Calculations on an O atom (neighbours Zn at 1.96 Å (which has 4 O), Zn at 1.97 Å (4 O), Zn at 2.09 Å (5 O), In at 2.10 Å (5 O)) in a-In-Zn-O (cation ratio In:Zn = 1:5) (pristine, quenched model 4, 1 eV broadening, energies calibrated against the measured ZnO peak) with r2SCAN with half a core hole (remark: such values missed their lab check; a learned potential made the glass) yield an onset of the O K-edge absorption (where the cross-section reaches 0.25 Mb) of 531.57 eV, a centroid of the O K-edge absorption (over 528 to 548 eV) of 539.07 eV, a peak energy of the O K-edge absorption (1st of 4 peaks) of 534.2 eV, a peak energy of the O K-edge absorption (2nd of 4 peaks) of 537.6 eV, a peak energy of the O K-edge absorption (3rd of 4 peaks) of 542.9 eV and a peak energy of the O K-edge absorption (4th of 4 peaks) of 545.7 eV.
With r2SCAN with half a core hole, we obtain for an O atom (neighbours Ga at 1.86 Å (which has 4 O), Ga at 1.92 Å (5 O), In at 2.09 Å (5 O)) in amorphous 1:4:1 indium-gallium-zinc oxide (pristine, quenched model 2, 1 eV broadening, energies calibrated against the measured ZnO peak) (remark: such values missed their lab check; a learned potential made the glass) an onset of the O K-edge absorption (where the cross-section reaches 0.25 Mb) of 532.48 eV, a centroid of the O K-edge absorption (over 528 to 548 eV) of 539.07 eV, a peak energy of the O K-edge absorption (1st of 2 peaks) of 536.7 eV and a peak energy of the O K-edge absorption (2nd of 2 peaks) of 538.2 eV.
Calculations on an O atom (neighbours Ga at 1.88 Å (which has 4 O), Ga at 2.03 Å (5 O), In at 2.12 Å (5 O); 2.09 Å from the defect) at an O vacancy (charge +2; the missing O was bonded to 1 In, 1 Ga and 2 Zn; nearest metals Ga at 1.9 Å, In at 2.1 Å, Zn at 2.5 Å, Zn at 2.5 Å and In at 3.7 Å) in a-InGaZnO4 model prepared by cooling at 3 K/ps (broadened by 1 eV, energy scale aligned to the experimental peak of ZnO) with r2SCAN with a full core hole (remark: such values missed their lab check; a learned potential made the glass) yield an onset of the O K-edge absorption (where the cross-section reaches 0.25 Mb) of 531.72 eV, a centroid of the O K-edge absorption (over 528 to 548 eV) of 538.76 eV, a peak energy of the O K-edge absorption (1st of 2 peaks) of 533.7 eV and a peak energy of the O K-edge absorption (2nd of 2 peaks) of 543.0 eV.
With LAK with a full core hole on r2SCAN geometries, we obtain for an O atom (neighbours Ga at 1.83 Å (which has 4 O), Zn at 1.91 Å (4 O), Ga at 1.91 Å (5 O)) in a-Ga-Zn-O (cation ratio Ga:Zn = 5:1) (pristine, quenched model 3, 1 eV broadening, energies calibrated against the measured ZnO peak) (remark: such values missed their lab check; a learned potential made the glass) an onset of the O K-edge absorption (where the cross-section reaches 0.25 Mb) of 532.31 eV, a centroid of the O K-edge absorption (over 528 to 548 eV) of 538.81 eV, a peak energy of the O K-edge absorption (1st of 3 peaks) of 533.9 eV, a peak energy of the O K-edge absorption (2nd of 3 peaks) of 541.1 eV and a peak energy of the O K-edge absorption (3rd of 3 peaks) of 544.1 eV.